* I4/m Nb4N5(100) on top of R-3m Bi2Se3(0001): r²SCAN+rVV10 (remark: this method failed a lab check: work of separation) work of separation 1.35 J/m²
* P-4m2 AlInAs2(100) [zincblende (110)] on I4/mmm La2O2Te(103): r²SCAN+rVV10 work of separation 0.79 J/m², shortest distance across 1.80 Å, interface dipole 1.51 eV